First-principles data

We ran r2SCAN+U on FeBiO3 [#99] and found that its density is 7.83 g/cm³ and its energy above competing phases is 19 meV/atom. Experimentally, FeBiO3 (R3c) has a density of 8.38 g/cm³ (bulk).

We ran PBEsol on B2 RuSc and found that its density is 7.64 g/cm³ and its states at Fermi level is 0.95 per eV per atom. In experiments on RuSc (Pm-3m), the density is 7.4 g/cm³ (B2).

When Ba2KSbO [#123] is calculated with r2SCAN+rVV10, the density is 4.96 g/cm³, the energy above competing phases is -7 meV/atom and the cohesive energy is 3.96 eV/atom.

We ran r2SCAN+U on Mn4NCl5 [#15] and found that its density is 3.47 g/cm³ and its energy above competing phases is 124 meV/atom.